| crystal | symmetry | system | functional | remark | formation energy [eV] |
|---|---|---|---|---|---|
| WTiSi2 | Pmm2 | neutral W vacancy, 32-atom cell, from the pure elements | PBE | doubtful: it includes the strain energy of another functional's geometry | 1.49 |
| wurtzite MgS | - | neutral vacancy on the S sublattice, 36-atom supercell at +1.6% equibiaxial strain parallel to (0001), S-rich growth conditions | LDA | doubtful: it includes the strain energy of another functional's geometry | 4.32 |
| HfZr5N6 | P2/m | neutral N vacancy (site 4 of 4), 24-atom cell, from the pure elements | MACE-MPA-0 (machine-learned potential) | - | 2.99 |
| V5Si3 | P63/mcm | neutral Si vacancy, 32-atom cell, V-rich | r²SCAN | doubtful: it includes the strain energy of another functional's geometry | 2.55 |
| β-Sn3N4 | P63/m | neutral N vacancy (site 1 of 2), 28-atom cell, Sn-rich | PET-OMat-S (machine-learned potential) | - | 1.25 |
| SiO2 | No. 182 | neutral vacancy on the O sublattice (site 1 of 2), 36-site supercell, μ_Si at the Si-rich limit | PW91 | doubtful: it includes the strain energy of another functional's geometry | 0.63 |
| CaCdSi2O6 | No. 15 | neutral Cd antisite on the Ca site, relative to the pure elements, supercell of 40 atoms | PBEsol | - | 4.60 |
| In6PAs5 | No. 156 | neutral vacancy on the In sublattice (site 1 of 6), relative to the pure elements, supercell of 36 atoms | r²SCAN | doubtful | 3.86 |